At the HSE06 on r²SCAN geometries level, an O atom (bonded to 2 Ga and 1 Zn at 1.81 to 2.07 Å) in low-density a-InGaZnO₄ model with ρ = 4.75 g·cm⁻³ (defect-free, quenched sample 4) (remark: such values missed their lab check; a learned potential made the glass) shows a ¹⁷O quadrupole coupling constant (C_Q) of 4.33 MHz.